Au1 Pt3 (No. 65) | optB88-vdW | density of states within about 0.2 eV of the Fermi level 1.264 states/eV per atom
ordered Ge₀.₂₅Si₀.₇₅ (No. 160), -0.8% (0001) biaxial strain | PBE0 | calculated band gap 1.69 eV